Q: What does r²SCAN+rVV10 give for Rb<sub>2</sub>Cu<sub>2</sub>GeCl<sub>6</sub> (space group No. 12)?
A: The 4p orbital population per Ge atom (occupied states) is 1.5, the 3p orbital population per Cl atom (occupied states) is 5.6 and the occupied Cl 3p band centre relative to the VBM is -3.73 eV.

Task: estimate the r²SCAN shifted to the HSE06 gap + spin-orbit coupling result for Ba<sub>3</sub>Bi<sub>2</sub>O (space group No. 55).
Answer: refractive index at 589 nm for light polarized along a 2.85, refractive index n<sub>b</sub> at 589 nm 2.95 and n (E ∥ c, λ = 589 nm) 3.24

Q: What does DFT-r2SCAN give for La<sub>2</sub>RuAl<sub>3</sub> (space group No. 166)?
A: The average Bader charge of La is 1.13 e, the average Bader charge of Ru is -1.76 e and the average Bader charge of Al is -0.17 e.

Task: estimate the DFT-r2SCAN result for CaSc<sub>2</sub>Pd<sub>2</sub> (space group No. 127).
Answer: cell volume per atom 21.2 Å^3/atom